First-principles data

IrRhZr<sub>2</sub> [#63] / DFT (r2SCAN) / electrons per atom (filled shells, Zr 4d) 2.9 / band centre from the Fermi level (filled shells, Zr 4d) -2.97 eV / electrons per atom (filled shells, Rh 4d) 8.3 / band centre from the Fermi level (filled shells, Rh 4d) -3.00 eV / electrons per atom (filled shells, Ir 5d) 8.0 / band centre from the Fermi level (filled shells, Ir 5d) -3.28 eV
CoMg<sub>14</sub>NiO<sub>16</sub> [#47] / r2SCAN+U / quadrupole coupling size (Co) 110 MHz / highest NQR line (Co) 23.5 MHz
Cu<sub>9</sub>La<sub>2</sub>Mn<sub>3</sub>P<sub>7</sub> [#174] / DFT (r2SCAN) / elastic constant (C11) 195 GPa / elastic constant (C12) 71.7 GPa / elastic constant (C13) 70.3 GPa / elastic constant (C33) 206 GPa / elastic constant (C44) 52.5 GPa
CoHf<sub>3</sub>Ru<sub>2</sub> [#123] / r2SCAN with spin–orbit coupling / orbital moments (spins along c, Co) 0.068 μB / orbital moments (spins along c, Ru) -0.001 μB / orbital moments (spins along a, Co) 0.064 μB / orbital moments (spins along a, Ru) 0.005 μB
barium zinc oxysulfide [#63] / DFT (r2SCAN) / mean Bader basin volume (Ba) 24.1 Å³ / mean Bader basin volume (Zn) 11.5 Å³ / mean Bader basin volume (O) 14.5 Å³ / mean Bader basin volume (S) 28.0 Å³
P<sub>3</sub>S<sub>2</sub>TeY<sub>6</sub> [#12] / DFT (r2SCAN) / volume 23.4 Å³ per atom
Mn<sub>5</sub>Ta<sub>6</sub>V [#65] / DFT (r2SCAN) / plasma frequency 3.76 eV / rms Fermi velocity 4.41 ×10⁵ m/s / resistivity times mean free path 17.2 ×10⁻¹⁶ Ω m² / lowest plasma frequency 3.41 eV / highest plasma frequency 3.98 eV / resistivity times mean free path along best axis 15.2 ×10⁻¹⁶ Ω m²
Ni<sub>4</sub>Pd<sub>5</sub> [#71] / DFT (r2SCAN) / field gradient Vzz (Ni) 1.52 ×10²¹ V/m² / field gradient's asymmetry (Ni) 0.16 / quadrupole coupling size (Ni) 5.97 MHz / highest NQR line (Ni) 3.00 MHz